vacant O site near the boundary between non-crystalline Al₂O₃ and non-crystalline InGa₃Zn₂O₈ (0.3 Å into the amorphous InGa3Zn2O8 from interface 1, total charge 0, reaction: the O vacancy + H2 → 2 H on its cations) was studied in r2SCAN+rVV10 + transition-state theory with a kT/h prefactor (remark: one path at one site in one model; not checked against measurements), where its log10 kf (kf in s⁻¹, ZPE-corrected) at 125 °C equals -3.9 and its log10 kf (kf in s⁻¹, ZPE-corrected) at 400 °C equals 3.2.